CoIr2Zn (P4mm, #99); DFT (PBEsol); elastic constant C33: 273.8 GPa; elastic constant C44: 151.5 GPa; VRH Poisson's ratio: 0.279; longitudinal sound velocity vl (polycrystalline): 5.005 km s⁻¹; vt (polycrystal): 2.772 km s⁻¹; Debye temperature from elastic wave velocities: 391.9 K
AgAlO2 (Pna21, #33), +1% [010] uniaxial strain; DFT (PBEsol); calculated direct gap Eg,dir: 0.954 eV
SrCu3Si4O12 (Im-3, #204); MACE-MPA-0 (machine-learned potential) (remark: without LO-TO splitting); highest-frequency Γ mode without LO–TO splitting: 682 1/cm
Au2Ni2TeO6 (C2/m, #12); HSE12s (remark: not the ground state); highest spin magnetic moment among all atomic sites: 1.754 Bohr magnetons
Ag4Ni5 (I4/mmm, #139); DFT (PBEsol); V/N: 13.2 A^3/atom
CrO2 (R3m, #160); r2SCAN+D3(BJ); G_VRH: 58.51 GPa; E_VRH: 148.2 GPa; elastic constant C11: 489.8 GPa; elastic constant C12: 168.4 GPa; elastic constant C13: 13.18 GPa; elastic constant C33: 58.54 GPa
NbSn4S6Se4 (P3m1); BEEF-vdW; electronic density of states near the Fermi level (within about 0.4 eV): 0.223 states/eV per atom
PtCu2Al3 (P4/mmm, #123); optB88-vdW (remark: doubtful: it includes the strain energy of another functional's geometry); formation energy: -0.43 eV per atom
SrAlB2O6 (R-3), at 8 GPa; DFT (PBEsol); V/N: 10.0 A^3/atom
Cs2RbRuF6 (I4/m, #87); HSE06 hybrid DFT (remark: doubtful); calculated Eg: 2.52 eV
Hf7AlC2N2 (Pmm2), at 12 GPa; r2SCAN meta-GGA; cell parameter a: 3.213 Å; unit-cell edge length b: 7.452 Å; c: 7.223 Å; mass per unit volume: 12.76 g/cc; average nearest-neighbor distance: 2.141 Å; shortest Hf–neighbor distance in the first coordination shell: 2.142 Å
C4H5N3Se (P-1, #2), pressure: 1.5 GPa; rVV10 (remark: doubtful: the cell isn't fully relaxed); lowest zone-center optical phonon frequency (negative if imaginary): 41.00 1/cm
tetragonal CHN (I4mm), at 0.5 GPa; HSE06+D3; V/N: 13.0 A^3/atom
Y2O2Te (I4/mmm); PET-OMat-S (machine-learned potential); V/N: 19.4 A^3/atom
Bi5GeS4 (I4/m, #87); SevenNet-l3i5 (machine-learned potential); bulk modulus B: 55 GPa
Ba3Sr3Pb2SbGe3 (C2, #5), ε_biax = +2% in the (010) plane; HSE06 hybrid DFT; electronic density of states near the Fermi level (within about 0.4 eV): 0.445 states/eV per atom